crystal; symmetry; case; theory; result
tetragonal Al2Zn2Ca; I4/mmm; -; phonons alone in r2SCAN, at 300 K; mean free path of electrons at 300 K in r2SCAN 14.7 nm
orthorhombic Ag2Mg; Cmcm; -; DFT (r2SCAN); formation energy -0.14 eV/atom
KSrBiZrO6; F-43m; -; a calculation of effective masses (r2SCAN on HSE06's structure, without spin-orbit coupling); "mean hole mass in r2SCAN 2.05 mₑ; density-of-states mass of the electrons 0.75 mₑ; electron mass in the lightest direction 0.37 mₑ; electron mass in the heaviest direction 0.37 mₑ; electrons' distance to the next band at their edge 3.44 eV; density-of-states mass of the holes 7.06 mₑ"
orthorhombic Al2Re3MoB4; Amm2; -; DFT (r2SCAN); volume 10.7 Å³/atom
cubic Ga2PtLi; Fm-3m; -; linear response in PBEsol; electron-phonon coupling λ 0.44
orthorhombic Al3GaO6; Pna21; no spin; DFT (r2SCAN); volume 9.3 Å³/atom
rhombohedral MgLiF3; R-3; -; DFT-PBEsol; net magnetic moment 0.00 μB/atom
monoclinic InSb2S4I; C2/m; -; r2SCAN+rVV10; "density-of-states mass of the electrons 1.10 mₑ; electron mass in the lightest direction 0.17 mₑ; electron mass in the heaviest direction 5.15 mₑ; electrons' distance to the next band at their edge 0.45 eV; density-of-states mass of the holes 2.88 mₑ; hole mass in the lightest direction 1.16 mₑ"
cubic AuMgSb; F-43m; -; DFT (r2SCAN); net magnetic moment 0.00 μB/atom
tetragonal Ca2Cs3Br7; I4/mmm; -; r2SCAN+rVV10; "density 3.74 g/cm³; energy above competing phases 3 meV/atom; cohesive energy 3.65 eV/atom"
Cs2MoAs2; R-3; -; DFT (r2SCAN); formation energy -0.28 eV/atom
AlB; P63/mmc; -; r2SCAN, from the optical spectrum; plasma energy of the free electrons 9.58 eV